Simulation summary

We ran LDA on cubic strontium fluoride (started as Pnma) (remark: doubtful: a label or description may not fit the structure that was computed) and found that its energy difference ΔE with respect to the fluorite structure is 0.04 meV/atom.